Compound & Space group & System & Theory & Remark & Result \\
\hline
Ta$_{3}$Mo$_{2}$CN$_{4}$ & P3m1, No. 156 & - & HSE06 & - & volume per atom 10.4 A^3/atom \\
Au$_{2}$SnBi & P$\bar{6}$m2, No. 187 & - & r2SCAN & - & mass density 12.20 g/cm^3; nearest-neighbor distance averaged over all atoms 2.849 Å; a 4.492 Å; c-axis length 5.619 Å; minimum nearest-neighbour distance for Au 2.749 Å \\
MgTi$_{2}$TaO$_{6}$ & R3, No. 146 & - & PBEsol+DMFT & - & largest paramagnetic-state d-shell local moment at long times 0.706 μ_B; largest equal-time local magnetic moment of any d shell 1.494 μ_B; quasiparticle mass enhancement 1.689 \\
Eu$_{2}$Pt$_{6}$Si & C2/m, No. 12 & - & PBEsol & - & mean density of states in a window of roughly ±0.2 eV centred on E$_{F}$ 2.223 states/eV per atom; spin polarisation in the vicinity of the Fermi level 83.51 %; arithmetic mean of the Voigt and Reuss shear moduli 57.99 GPa; E$_{VRH}$ 156.1 GPa; maximum local spin moment 6.530 μ_B; Hill-averaged Poisson ratio 0.345 \\
TaMo2B2 & P4/mbm & +2.4% biaxial strain in the (001) plane & r2SCAN & doubtful & E$_{strain}$ 25.17 meV atom⁻¹ \\
YAP (yttrium monoaluminate) & - & +1% (001) biaxial strain & r2SCAN0 & - & computed band-gap energy 8.67 eV \\
ZrSnS$_{2}$Te$_{2}$ & P$\bar{3}$m1, No. 164 & - & rev-vdW-DF2 & - & volume per atom 27.3 A^3/atom \\
ZnCN2 & P63/mmc & - & PBEsol & without LO-TO splitting & top zone-centre optical mode 2224 cm^-1 \\
ScAgZnAl & F$\bar{4}$3m, No. 216 & using the ScCuZnAl cell parameters & HSE06 & - & single-crystal elastic constant C44 88.16 GPa; Hill-averaged Poisson ratio 0.331; longitudinal wave speed c$_{L}$ in a polycrystal 5.704 km s⁻¹; transverse elastic wave velocity in the polycrystal 2.867 km s⁻¹; Θ$_{D}$ (elastic) 383.0 K \\
Ag$_{2}$Sn$_{2}$Te$_{3}$ & P2$_{1}$/c, No. 14 & - & optB88-vdW & - & mean density of states in a window of roughly ±0.4 eV centred on E$_{F}$ 0.263 states/eV per atom \\
Li$_{3}$UO$_{4}$ & Pmmm, No. 47 & - & PBEsol+U+SOC & - & net spin moment 0.08 μ_B/atom \\
Fe2CoNi & P-6m2 & - & PBEsol & - & computed band-gap energy 0.00 eV \\
LiYbO$_{2}$ (lithium ytterbium oxide) & I4$_{1}$/amd, No. 141 & - & B1WC & 4f levels left out & computed minimum direct energy gap 6.013 eV \\
CH$_{7}$N$_{7}$O$_{4}$ & Pc, No. 7 & under 2 GPa & rVV10 & - & computed band-gap energy 1.70 eV \\
AgCu$_{4}$NiSn$_{2}$ & Pmm2, No. 25 & - & MS1 & doubtful: it includes the strain energy of another functional's geometry & formation energy from the elements -0.02 eV per atom \\
Sr$_{6}$AlGaO$_{2}$ & I4/mmm, No. 139 & - & HISS & - & mean density of states in a window of roughly ±0.4 eV centred on E$_{F}$ 0.573 states/eV per atom \\